Within harmonic transition-state theory on r2SCAN+rVV10//rev-vdW-DF2, the reaction Ru(C6H6)(tmm)* → Ru(CH2C(CH)CH2)(C6H6)* + H* on Ru(0001) precovered with 12.6 O per nm² (1.59 nm² cell, tmm: trimethylenemethane) (remark: the same calculation in rev-vdW-DF2 missed its lab check on clean surfaces' barriers; the barrier may be too low, as DFT didn't follow the whole path) is found to have a log10 of the site-normalized backward rate constant in s⁻¹ at unit coverages, 300 °C of 4.2. the reaction CH3CH2OH* + F* → CH3CH2O* + HF* on Mo(110) precovered with 10.7 F per nm² (1.12 nm² cell) was studied in harmonic transition-state theory on rev-vdW-DF2 (remark: this method missed its lab check on clean surfaces' barriers; an adsorbed state may be short-lived; the layer has a lower arrangement that the search missed), where its log10 of the site-normalized backward rate constant in s⁻¹ at unit coverages, 300 °C equals 7.1. Within harmonic transition-state theory on optB88-vdW//rev-vdW-DF2, AlHI2* → AlI2* + H* on Al/Ir-terminated IrAl(110) (remark: the same calculation in rev-vdW-DF2 missed its lab check on barriers) is found to have a log10 of the site-normalized backward rate constant in s⁻¹ at unit coverages, 300 °C of 10.8 and a log10 of the reaction probability per gas-surface collision at 300 °C of 0.0. Within harmonic transition-state theory on rev-vdW-DF2, the reaction W((CH3)3CN)(N(CH3)2)* → W((CH3)3CN)* + N(CH3)2* on W(110) (remark: this method missed its lab check on barriers; a bond is so stretched that an adsorbate may be little more than its pieces; a ligand is bound by another atom than usual) is found to have a log10 of the site-normalized backward rate constant in s⁻¹ at unit coverages, 300 °C of 4.2. Within harmonic transition-state theory on RPBE//rev-vdW-DF2, the reaction Ti(N(CH3)2)3(Cp)* → Ti(N(CH3)2)2(Cp)* + N(CH3)2* on Si-terminated C49-TiSi2(021) (axes a < c < b) is found to have a log10 of the site-normalized backward rate constant in s⁻¹ at unit coverages, 300 °C of -4.8 and a log10 of the reaction probability per gas-surface collision at 300 °C of -27.1. Within harmonic transition-state theory on rev-vdW-DF2, the reaction Sc(cyclo[CCHCHCHCH])* → Sc* + cyclo[CCHCHCHCH]* on Al/Sc-terminated Al3Sc(111) precovered with 10.3 N per nm² (periodic surface cell of 1.16 square nanometres) (remark: this method missed its lab check on clean surfaces' barriers; the surface itself rearranges; the barrier may be far too high, as the path may not begin at the reactant's lowest pose; the saddle has no imaginary mode on a rigid slab; the layer rearranges into a higher form than its reference, and a lower one may exist; may include a further rebuilding of the surface) is found to have a log10 of the site-normalized backward rate constant in s⁻¹ at unit coverages, 300 °C of 1.4. the elementary step Al(C2H5)2* + TiCl4* → Al(C2H5)2Cl* + TiCl3* on the Al-terminated (110) surface of γ-TiAl was studied in harmonic transition-state theory on rev-vdW-DF2 (remark: this method missed its lab check on barriers; the program warned about an electronic state; a reactant or product has no intact minimum), where its log10 of the site-normalized backward rate constant in s⁻¹ at unit coverages, 300 °C equals 10.2. Within harmonic transition-state theory on optB88-vdW//rev-vdW-DF2, the reaction CHC* → CH* + C* on Al-terminated θ-CuAl2(001) (remark: the same calculation in rev-vdW-DF2 missed its lab check on barriers) is found to have a log10 of the site-normalized backward rate constant in s⁻¹ at unit coverages, 300 °C of -0.7.